| Compound | Symmetry | System | Theory | Remark | Result |
|---|---|---|---|---|---|
| SrLaNiO$_4$ | I4mm | (100) slab, t$_{film}$ = 9.5 Å | HSE | doubtful | spin polarization around the Fermi energy 100 % |
| Si$_2$GeSn | P3m1 | Sb at the Sn position (next to 3 Ge and 1 Si), substitution level 1/12 | MS1 | - | calculated max. energy gap near E$_F$ 0.292 eV; calculated energy of the lowest unoccupied state relative to the highest occupied state 0.000 eV |
| CoMg$_4$ | Pm$\bar{3}$m | - | LAK | - | E$_f$ 0.5 eV per atom |
| AgAu$_3$In$_4$O$_8$ | R$\bar{3}$m | - | r²SCANh | - | average volume per atom 15 A^3/atom |
| SrPtGa$_2$Si | Fmm2 | - | r²SCAN | - | calculated energy band gap 0.0 eV |
| Ta$_2$WSe$_4$Te$_2$ | P3m1 | I at the Se position (site 2 of 4), substitution level 1/16 | rVV10 | doubtful: the cells may differ in a second way, such as a distortion that only some of them made, so their differences needn't come from the stated change | average DOS within approximately ±0.4 eV of the Fermi level 0.487 states/eV per atom |
| Li$_2$H$_6$PtO$_6$ | P$\bar{3}$ | 2D form, 1 ML | HSE06+D3 | - | VBM depth below vacuum 5.9 eV |
| MgSnSb$_2$ | I$\bar{4}$2d | (110) slab, t$_{film}$ = 4.6 Å | HISS | - | calculated energy band gap 1.5 eV |
| 1T-vanadium disulfide | P$\bar{3}$m1 | Sc at the vanadium position, substitution level 1/9 | PBEsol+DMFT | - | max. long-lived d moment (PM state) 0.485 Bohr magnetons; instantaneous d-shell moment (maximum over sites) 1.849 Bohr magnetons |
| Zr$_4$TaN$_4$ | I4/m | (001) slab, t$_{film}$ = 6.9 Å | PET-MAD-S 1.6 (machine-learned potential) | - | E$_{surf}$ 1.8 J m⁻² |
| shcherbinaite (vanadium pentoxide) | - | (100) slab, t$_{film}$ = 8.8 Å | SG4 | - | VBM depth below vacuum 7.1 eV |
| CaRu$_4$Sn$_6$ | I$\bar{4}$2m | Bi at the Sn position (site 1 of 2), substitution level 1/18 | r²SCAN+SOC | doubtful: it includes the strain energy of another functional's geometry | ΔE$_{sub}$ 0.4 eV |
| Ca$_4$FeO$_5$ | I4/m | (100) slab, t$_{film}$ = 14.7 Å | PBEsol+DMFT | - | max. long-lived d moment (PM state) 3.869 Bohr magnetons; instantaneous d-shell moment (maximum over sites) 3.887 Bohr magnetons |
| In$_8$GaBi$_2$ | Immm | (001) slab, t$_{film}$ = 8.1 Å | vdW-DF3-opt1 | - | average DOS within approximately ±0.2 eV of the Fermi level 0.617 states/eV per atom |
| Hf$_4$AuC$_2$P | P$\bar{6}$m2 | (11$\bar{2}$0) slab, t$_{film}$ = 5.0 Å | r²SCAN | - | average DOS within approximately ±0.2 eV of the Fermi level 0.576 states/eV per atom |
| Ga4GeSb2Te | I-42m | (100) surface, 12.1 Å film | HISS | - | VBM depth below vacuum 4.7 eV |